DFT results

α-cristobalite SiO₂(101) surface with 4.9 single silanol groups per nm², band of the rock of CH3 bonded to C (the 3rd highest in wavenumber of 5 such; one mode per cell) at the reacting site after the step O-HfCl3* + tBuOH → O-HfCl2(OtBu)* + HCl (earlier: HfCl4 binds at O-H and loses Cl as HCl), simulation cell of 1.6 nm² by rev-vdW-DF2 (remark: such values missed their lab check in r2SCAN+rVV10; the product may have lower forms) => harmonic normal-mode frequency 932 cm^-1